With rev-vdW-DF2, we obtain for CHCHCHCHCH adsorbed on Ru(0001) a shortest bond from adsorbate C to surface Ru of 2.04 Å, a shortest bond from adsorbate H to surface Ru of 1.89 Å, a C-H bond length within the adsorbate of 1.18 Å and a longest C-C bond length within the adsorbate of 1.44 Å.